DFT results

When H solute at the (11-23)[1-100] STGB in hcp Ru (interstitial impurity, 1.21 impurity atoms per nm²) is calculated with DFT (r2SCAN), the nearest-neighbor H-Ru distance (shortest) is 1.83 angstrom, the Bader charge qB of the H impurity is -0.18 e and the grain boundary expansion relative to the clean boundary, measured along the boundary normal is 0.01 angstrom.